When Tl₃PO₄ [P6₃] is calculated with r²SCAN, the mean high-frequency relative permittivity is 4.261, the orientationally averaged refractive index in the long-wavelength limit is 2.064 and the optical anisotropy Δn (n_e − n_o) is 0.056.
We ran HSE on face-centered tetragonal In ((100) plane strained biaxially by +1.5%) and found that its density of states within about 0.2 eV of the Fermi energy is 0.382 states/eV per atom and its average electron speed at the Fermi level is 17.35 10⁵ m/s.
We ran r²SCAN on Al₂CoY [Cmcm] (in the unit cell of YPdAl₂) and found that its average nearest-neighbor distance is 2.538 Å and its Co-site bond length averaged over the 9 nearest neighbours is 2.703 Å.
When TaB₂ [R3̄m] is calculated with HSE, the density of states within about 0.2 eV of the Fermi energy is 0.295 states/eV per atom and the average electron speed at the Fermi level is 7.604 10⁵ m/s.
We ran HISS on Al₂AgCuCo₄ [Cmmm] ((001) plane strained biaxially by +1.5%) (remark: doubtful: the run may have ended in a false, metastable or unconverged electronic or spin state) and found that its volume is 13.3 Å3/atom.
When WZnN₂ [P6₃/mmc] ((101̄0) plane strained biaxially by -1.5%) is calculated with r²SCAN, the cell parameter along the c axis is 10.63 Å, the ρ is 11.88 g/cm^3, the average nearest-neighbor distance is 2.119 Å, the shortest center-to-vertex distance in the N coordination polyhedron is 2.109 Å, the longest N–neighbour distance in the first coordination sphere is 2.182 Å and the relative change in the (101̄0) interplanar spacing is 0.920 %.
When Ga₂In₂NSb₃ [P3m1] is calculated with r²SCAN, the length of lattice vector a is 4.202 Å, the cell parameter along the c axis is 13.99 Å, the ρ is 5.808 g/cm^3, the average nearest-neighbor distance is 2.476 Å, the shortest center-to-vertex distance in the In coordination polyhedron is 2.144 Å and the longest In–neighbour distance in the first coordination sphere is 2.471 Å.
When GaNiRuSc [F4̄3m] is calculated with r²SCAN (remark: without LO-TO splitting), the top zone-centre optical mode is 271 cm-1.
We ran r²SCAN on chalcopyrite AlCuTe₂ ((100) plane strained biaxially by -3%) and found that its lowest optical phonon frequency at Γ (imaginary shown as negative) is 56.88 cm-1.
We ran r2SCAN+D3(BJ) on GaTlSSe [R3m] and found that its ρ is 6.240 g/cm^3, its average nearest-neighbor distance is 2.522 Å, its length of lattice vector a is 3.832 Å, its cell parameter along the c axis is 48.36 Å and its Tl-site bond length averaged over the 4 nearest neighbours is 2.621 Å.
We ran PET-MAD-S 1.6 (machine-learned potential) on Bi₃K₃TeS₂Se₃ [Cm] and found that its volume is 30.6 Å3/atom.
We ran HISS on ScCuTe₂ [I4̄2d] and found that its effective mass of electrons is 0.96 m_e.
We ran GGA-PBEsol on MgCdHg4Te6 [P3m1] (remark: without LO-TO splitting) and found that its top zone-centre optical mode is 253 cm-1.
We ran TASK on Tl₃SbSe₃ [R3m] (in the unit cell of Tl₃AsSe₃) and found that its calculated min. direct gap is 1.559 eV.
We ran B3PW91 on SiZr₂TiO₈ [Cmm2] and found that its calculated min. direct gap is 4.135 eV.
We ran r²SCAN on NiNb₂ [I4/mcm] and found that its calculated band gap is 0.00 eV.
When LiGeF₃ [R3m] is calculated with MS1, the volume is 14.1 Å3/atom.
When HgCdSTe [Cm] is calculated with r²SCAN, the calculated min. direct gap is 0.208 eV.
We ran r²SCAN on CoSc₂ [I4/mcm] and found that its density of states within about 0.2 eV of the Fermi energy is 1.111 states/eV per atom.
When Ga₃In₃As₂Sb₄ [Pmm2] is calculated with HSE (remark: doubtful: it includes the strain energy of another functional's geometry), the formation energy is -0.26 eV atom⁻¹.
When Al₃GaAs₂PSb [Pm] ((001) plane strained biaxially by -0.5%) is calculated with HSE, the calculated min. direct gap is 0.941 eV, the E_strain is 0.598 meV per atom and the average in-plane normal stress (+ tensile, − compressive) is -0.809 GPa.
When WCu₃As₂ [P4̄m2] is calculated with PET-OMat-S (machine-learned potential), the VRH shear modulus G is 42.01 GPa, the Hill Young's modulus E_H is 113.7 GPa, the c11 is 160.0 GPa, the c12 is 95.74 GPa, the c13 is 109.1 GPa and the c33 is 252.3 GPa.
We ran GGA-PBEsol on Be₂SrPAs [I4mm] and found that its volume is 17.1 Å3/atom.
When AlGa₂AsSb₂ [P3m1] is calculated with GGA-PBEsol, the density of states within about 0.2 eV of the Fermi energy is 0.038 states/eV per atom, the VRH shear modulus G is 31.72 GPa, the Hill Young's modulus E_H is 80.06 GPa, the c11 is 101.8 GPa, the c12 is 34.50 GPa and the c13 is 29.49 GPa.